monoclinic ZrO2 in P21/c, Al on Zr's site next to C on O's site, charge +2, spin 1/2, on the O site with 3 Zr at a mean 2.09 Å, about C1 symmetry, nucleus: Zr with 7 O at 2.08 to 2.30 Å, 3.21 Å from the atom with the most spin by DD-PBE0 on HSE06 geometries -> quadrupole coupling eQVzz/h of ⁹¹Zr -31.1 MHz, net spin on the atom (in its Voronoi cell) 0.015 electrons
HfZrO4 (hafnium zirconate) in Pc, gallium incorporated on the hafnium sublattice complexed with nitrogen incorporated on the oxygen sublattice (GaHf–NO), polar orthorhombic phase, Hf and Zr in alternate (001) planes, charge +1, spin 1/2, on the O site with 2 Hf and 1 Zr at a mean 2.11 Å, about C1 symmetry, nucleus: Zr with 7 O at 2.04 to 2.31 Å, 3.08 Å from the atom with the most spin by HSE06 -> quadrupole coupling eQVzz/h of ⁹¹Zr -42.4 MHz, field-gradient asymmetry η 0.24, net spin on the atom (in its Voronoi cell) 0.010 electrons, net s spin on the atom (in its PAW sphere) 0.003 electrons, net p spin on the atom (in its PAW sphere) 0.001 electrons, net d spin on the atom (in its PAW sphere) 0.005 electrons